First-principles data

TaInS₂ (P6̄m2, no. 187) (uniaxial strain ∥ [0001]: +2.4%) was studied in TPSS (remark: doubtful), where its strain-induced change in total energy equals 4.605 meV atom⁻¹.
ZrPtGeSi (Pmn2₁, no. 31) was studied in GGA-PBEsol, where its compression modulus equals 103 GPa.
K₂V₂Br₅Cl (Amm2, no. 38) (at the lattice parameters of Rb₂V₂Br₅Cl) was studied in r²SCAN, where its highest spin moment of any atom equals 2.619 μ_B.
Within rVV10, TaPtSe₃Te (Cm, no. 8) (remark: without LO-TO splitting) is found to have an ω_max(Γ) of 247 cm-1.